Calculated properties

crystal  space group  method  remark  formation energy per atom [eV atom⁻¹]  experiment
Pb2ZrRuO6  P4/mmm, no. 123  PW91  doubtful: it includes the strain energy of another functional's geometry  -1.7  -
W3Pd8Ni12Si6  Fm-3m  DFT-PBE  -  -0.2  -
Ga5AsSb4  Imm2, no. 44  DFT-PBE  -  -0.2  -
HfSn2S3Se3  P3m1, no. 156  rev-vdW-DF2  -  -0.8  -
CaY2SnS6  P-6m2  DFT-PBE  -  -1.4  -
CdI2-type ZrSe2  -  LAK  doubtful: it includes the strain energy of another functional's geometry  -1.5  -
LiAgH2O2  Pm, no. 6  DFT-PBE  doubtful: it includes the strain energy of another functional's geometry  -0.9  -
Pb2In2O5  Ima2  RPBE  doubtful: it includes the strain energy of another functional's geometry  -1.1  -
In8Te3Se3S2  P3m1, no. 156  MACE-MPA-0 (machine-learned potential)  doubtful: it includes the strain energy of another functional's geometry  -0.4  -
Ni2Cu2N  P4/mmm, no. 123  SevenNet-0 (machine-learned potential)  -  0.3  -
NbWSe4  P-3m1, no. 164  PET-OMat-S (machine-learned potential)  doubtful: it includes the strain energy of another functional's geometry  -0.7  -
HgPbSTe  R3m, no. 160  DFT-PBEsol  -  -0.2  -
Ag3Cu2Cl5  C2/m, no. 12  DFT (r2SCAN)  doubtful: it includes the strain energy of another functional's geometry  -0.6  -
Tb2Mn14Ga3C2  P-1, no. 2  DFT-PBE  -  -0.1  -
ReTe2  P63/mmc  DFT (LDA)  doubtful: it includes the strain energy of another functional's geometry  0.2  -
SmFe9Hg4  I4/mcm, no. 140  DFT-PBE  -  0.2  -
PbSnSSe  R3m, no. 160  DFT-PBEsol  -  -0.3  -
WMoSe4  P-6m2, no. 187  r2SCAN+rVV10  -  -0.7  -
LaRu2As2  I4/mmm  DFT-PBE  -  -0.8  -
SnSiO4  P21/c, no. 14  DFT (LDA)  doubtful: it includes the strain energy of another functional's geometry  -2.5  -
GeZrO4  P-4m2, no. 115  DFT (r2SCAN)  doubtful: it includes the strain energy of another functional's geometry  -2.5  -
SnPbSi2O8  Pmmm, no. 47  MACE-MPA-0 (machine-learned potential)  -  -1.9  -
Ba2Nb2O7  Cmc21  DFT-PBE  doubtful: it includes the strain energy of another functional's geometry  -2.9  -
BaPbZr2O6  Amm2, no. 38  DFT-PBE  -  -2.9  -
Zn2TiSnO6  R3  MACE-MPA-0 (machine-learned potential)  -  -2.1  -
BiLiOS  P4/nmm  DFT (LDA)  -  -1.3  -
ZrTi2O6  C2  DFT (r2SCAN)  doubtful: it includes the strain energy of another functional's geometry  -3.3  -
KCuO  F-43m  MACE-MPA-0 (machine-learned potential)  -  -0.2  -
HgI  Fm-3m, no. 225  rev-vdW-DF2  -  -0.3  HgI (I4/mmm): formation enthalpy = -60.3 kJ/mol (298 K)
FeCoNi  P3m1  DFT (r2SCAN)  doubtful: it includes the strain energy of another functional's geometry  0.0  -
Pb2ZrSnO6  I4mm, no. 107  MACE-MPA-0 (machine-learned potential)  -  -2.1  -
Pb2SrZr3O9  P4/mmm, no. 123  SevenNet-l3i5 (machine-learned potential)  -  -2.6  -